At the rVV10 level, NOF in P212121, orthorhombic shows an atomic volume of 14 Å3/atom.
At the PBEsol level, wurtzite MgTe in P63mc (-1% uniaxial strain along [11-20]) shows a lowest Γ-point phonon frequency excluding acoustic modes (imaginary reported as negative) of 35.72 cm^-1, a mean electronic dielectric constant ε∞ of 5.599 and a zero-frequency electronic refractive index (directional average) of 2.366.
According to HSE06, HfThBr8 in I-4m2, tetragonal has a calculated minimum direct band gap of 3.629 eV.
At the r2SCAN level, Zr2VAl3 in R-3m (+1.2% uniaxial strain along [0001]) shows a mean transverse normal strain of -0.243 %.